Computed values

When an O atom (bonded to 2 Ga and 2 Zn; 3.01 Å from the defect) at interstitial H (charge +1; as a hydroxyl; nearest metals Zn at 2.4 Å, Zn at 2.5 Å, In at 2.7 Å, Ga at 2.7 Å and Zn at 2.8 Å) in non-crystalline InGaZnO$_{4}$ formed by cooling at 3 kelvin per picosecond is calculated with r2SCAN (remark: not checked against measurements; a learned potential made the glass; includes a lasting rearrangement of the glass; without the cell's charged background, about 0.2 eV higher per unit of positive charge; with the core hole its sign may differ), the initial-state O 1s binding-energy shift (relative to its element's mean in the defect-free film) is 0.88 eV and the initial-state O 1s binding-energy shift (relative to the same atom without the defect) is 0.06 eV.